Simulation summary

SrNbO2N (strontium niobium oxynitride) (Ima2, No. 46), n-type carriers by r2SCAN with spin–orbit coupling → Seebeck coefficient at 900 K (doping 1e+18 per cm³) -626 μV/K, Seebeck coefficient at 900 K (doping 1e+19 per cm³) -430 μV/K, Seebeck coefficient at 900 K (doping 1e+20 per cm³) -250 μV/K, Seebeck coefficient at 900 K (doping 1e+21 per cm³) -140 μV/K